DFT results

SiSSe [C2/m] (ε_biax = -1.5% in the (001) plane) was studied in SevenNet-0+D3(BJ) (machine-learned potential), where its E(ε) − E(0) equals 1.822 meV/atom and its average in-plane stress (tensile positive) equals -0.800 GPa.
Within PBEsol+D3(BJ)-ATM, CsAgMgTe2 [I-4m2] (-1.5% uniaxial strain parallel to [100]) is found to have an E(ε) − E(0) of 1.049 meV/atom and a σ_uniaxial (tensile > 0) of -0.744 GPa.
Within LDA, Cd2SiS4 [I-42m] (+2% uniaxial strain parallel to [100]) is found to have an E(ε) − E(0) of 0.776 meV/atom and a σ_uniaxial (tensile > 0) of 0.608 GPa.
Within MACE-MPA-0 (machine-learned potential), Rh2PtNiAl4 [R-3m] (applied [1-100]–[0001] shear of +1.5%) is found to have an E(ε) − E(0) of 0.428 meV/atom and a shear component of the stress tensor of 0.683 GPa.
Within r²SCAN, Nb3CuAu2Zn6 [Cmmm] (-2.4% uniaxial strain parallel to [010]) (remark: doubtful) is found to have an E(ε) − E(0) of 2.039 meV/atom.
Within GGA-PBEsol, In2SnS [I-42d] (+0.75% uniaxial strain parallel to [110]) is found to have an E(ε) − E(0) of 0.250 meV/atom and a σ_uniaxial (tensile > 0) of 0.352 GPa.
Within GFN1-xTB (tight binding), In2GaN3 [P-3m1] (+1.5% uniaxial strain parallel to [0001]) is found to have an E(ε) − E(0) of 1.160 meV/atom and a σ_uniaxial (tensile > 0) of 1.837 GPa.
HgGa4Sb4Te [R3m] (+1% uniaxial strain parallel to [11-20]) was studied in r²SCAN, where its E(ε) − E(0) equals 0.689 meV/atom and its σ_uniaxial (tensile > 0) equals 0.728 GPa.
Cs2Cu2Cl2IBr [Amm2] (+4.5% [001] uniaxial strain, lateral dimensions fixed) was studied in GGA-PBEsol, where its E(ε) − E(0) equals 4.548 meV/atom and its σ_uniaxial (tensile > 0) equals 0.953 GPa.
Y2In2Se5S [Cm] (-3% uniaxial strain parallel to [001]) was studied in r2SCAN+D3(BJ), where its E(ε) − E(0) equals 4.620 meV/atom and its σ_uniaxial (tensile > 0) equals -1.679 GPa.
Mg3ZnSe4 [Amm2] (ε_biax = -2% in the (010) plane) was studied in optPBE-vdW, where its E(ε) − E(0) equals 5.036 meV/atom and its average in-plane stress (tensile positive) equals -1.465 GPa.
Hf2Zr2S3Se5 [P3m1] (+1.5% biaxial strain in the (0001) plane) was studied in rVV10, where its E(ε) − E(0) equals 4.654 meV/atom and its average in-plane stress (tensile positive) equals 1.961 GPa.
ZrTe [P4/nmm] (-2.4% biaxial strain in the (001) plane) was studied in LDA (remark: doubtful), where its E(ε) − E(0) equals 19.73 meV/atom.
Rb2YScSe4 [P2/m] (+2.4% uniaxial strain parallel to [001]) was studied in r²SCAN, where its E(ε) − E(0) equals 3.212 meV/atom and its σ_uniaxial (tensile > 0) equals 1.444 GPa.
In2Te5 [C2/m] (+0.75% uniaxial strain parallel to [010]) was studied in LDA, where its E(ε) − E(0) equals 0.280 meV/atom and its σ_uniaxial (tensile > 0) equals 0.360 GPa.
Within LDA, Pb4SnS3Se2 [Imm2] ((100)-plane biaxial strain: -3%, cell clamped out of plane) is found to have an E(ε) − E(0) of 23.52 meV/atom and an average in-plane stress (tensile positive) of -5.176 GPa.